{"formula": "GdFeO3-type BiMnO₃", "case": "(100) slab, 5.6 Å slab", "xc": "HSE06", "remark": "doubtful: it includes the strain energy of another functional's geometry", "γ_surf [J m⁻²]": 0.3}
{"formula": "Co₄Al₃Ge", "sg": "No. 47", "case": "Rh_{Co} (next to 8 Al), substitution level 1/16", "xc": "r2SCAN", "unit-cell edge length a [Å]": 2.868, "lattice parameter b [Å]": 4.023, "c lattice constant [Å]": 8.034, "average distance from the impurity site to the 8 nearest atoms [Å]": 2.503, "atomic volume change ΔΩ/Ω_0 [%]": 1.261}
{"formula": "In2AlNP2", "sg": "Imm2", "case": "(010) surface, 7.9 Å film", "xc": "HISS", "calculated energy gap [eV]": 1.2}
{"formula": "Pb₅SnS₃Se₃", "sg": "No. 156", "xc": "r2SCAN", "formation enthalpy [eV/atom]": -0.6}
{"formula": "In₂Te₄S", "sg": "No. 12", "xc": "rev-vdW-DF2", "effective mass of electrons [m_e]": 0.11}
{"formula": "CaRuFeP₂", "sg": "No. 119", "case": "Te_{P}, substitution level 1/10", "xc": "r2SCAN", "electronic DOS in a window of about ±0.4 eV centered on the Fermi energy [states/eV per atom]": 0.408}
{"formula": "HfZr₂Cu", "sg": "No. 123", "case": "Cu_{Zr}⁰, cell size N_atoms = 32", "xc": "r2SCAN", "average outward breathing displacement of the defect's nearest neighbours [Å]": -0.093, "largest displacement magnitude among host-lattice atoms [Å]": 0.339}
{"formula": "Rb₂Cd₂OSe₂", "sg": "No. 12", "xc": "HISS", "calculated minimum direct band gap [eV]": 2.779}
{"formula": "Ti₆SnPb", "sg": "No. 210", "xc": "BEEF-vdW", "remark": "doubtful: it includes the strain energy of another functional's geometry", "formation enthalpy [eV/atom]": -0.1}
{"formula": "TiNb₂Ge₂", "sg": "No. 127", "xc": "PBEsol", "average volume per atom [Å³ per atom]": 16}
{"formula": "Hf₂Zn₂Ga", "sg": "No. 65", "case": "(110) slab, 8.0 Å slab", "xc": "rev-vdW-DF2", "electronic DOS in a window of about ±0.2 eV centered on the Fermi energy [states/eV per atom]": 0.852}
{"formula": "CaGeN", "sg": "No. 129", "case": "V_{Ca}⁰, 24-atom cell, μ_i = μ_i(pure element)", "xc": "vdW-DF3-opt1", "remark": "doubtful: it includes the strain energy of another functional's geometry", "formation enthalpy [eV]": 4.1}
{"formula": "Ga₂B₃N₃As₂", "sg": "No. 8", "case": "Ge_{As} (3-fold site), with 16.7% germanium", "xc": "PBEsol", "electronic DOS in a window of about ±0.4 eV centered on the Fermi energy [states/eV per atom]": 0.112}
{"formula": "Sr₂PtIn₆", "sg": "No. 164", "case": "(101̄0) slab, 22.8 Å slab", "xc": "HSEsol", "WF [eV]": 3.2}
{"formula": "RbKBrI", "sg": "No. 123", "case": "V_{I}⁰, cell size N_atoms = 32", "xc": "PBEsol", "total magnetic moment per cell [Bohr magnetons]": 1.001, "largest local magnetic moment (spin contribution) [Bohr magnetons]": 0.009}
{"formula": "Rh₈Ni₆SnGe", "sg": "No. 65", "xc": "r2SCAN", "electronic DOS in a window of about ±0.4 eV centered on the Fermi energy [states/eV per atom]": 1.046, "spin polarization near E_F [%]": -32.21, "largest local magnetic moment (spin contribution) [Bohr magnetons]": 1.019}